- Cs2PtTe2S (space group P-1): r2SCAN+rVV10 shear modulus G 7 GPa, Young's modulus 19 GPa
- Zn2BeP6 (space group Pna2_1): r2SCAN meta-GGA shear modulus G 52 GPa, Young's modulus 129 GPa
- Nb10ZrCrTe16 (space group Pm): r2SCAN meta-GGA shear modulus G 33 GPa, Young's modulus 83 GPa
- W3Nb6CsSi18N36 (space group P-6m2): r2SCAN meta-GGA shear modulus G 42 GPa, Young's modulus 106 GPa
- Ba6CaNi2W3O18 (space group P-3m1): r2SCAN meta-GGA shear modulus G 60 GPa, Young's modulus 154 GPa
- SnNiNa2O4 (space group P2/c): r2SCAN+U shear modulus G 72 GPa, Young's modulus 179 GPa
- Na4GeNb2TeO12 (space group C2/m): r2SCAN meta-GGA shear modulus G 82 GPa, Young's modulus 202 GPa
- BiAgS2 (space group C2/c): r2SCAN+rVV10 shear modulus G 17 GPa, Young's modulus 43 GPa
- Pt7RuV4 (space group Cmm2): DFT-LDA shear modulus G 126 GPa, Young's modulus 331 GPa
- Al2O3 (space group P-31m): r2SCAN meta-GGA shear modulus G 54 GPa, Young's modulus 134 GPa [experiment: Al2O3 (phase not stated): shear modulus = 154 GPa (296 K, fiber, 20 um diameter), Young's modulus = 390 GPa (fiber)]
- Ta3Al2C (space group P4132): r2SCAN meta-GGA shear modulus G 134 GPa, Young's modulus 334 GPa
- MgTc2O8 (space group P-3m1): r2SCAN meta-GGA shear modulus G 14 GPa, Young's modulus 35 GPa